Formula & Case & Functional & Remark & Result \\
\hline
Mo(NtBu)2(NMe2)2 adsorbed on amorphous SiO2 with 2.1 OSiMe3 and 2.1 OH per nm² & coverage 0.69 per nm², intact & r2SCAN+rVV10 & one small patch, and a learned potential made the glass; the surface is metastable, as it has a lower form & substrate deformation energy E$_{def}$,sub 0.16 eV; molecular deformation energy on adsorption 0.05 eV; interaction energy of the strained adsorbate and surface in the distortion/interaction analysis -1.18 eV; nonlocal dispersion component of E$_{ads}$ -0.95 eV \\
bare amorphous InGaZnO4 & Cl atom (bonded to Hf, and to In of the surface) of intact adsorbed HfCl4, coverage 0.86 per nm² & r2SCAN+rVV10 & one small patch, and a learned potential made the glass & Cl–Hf bond length 2.59 Å; bond length between adsorbate Cl and surface In 2.58 Å; height h above the top non-H atom of the adsorbate-free slab 0.5 Å \\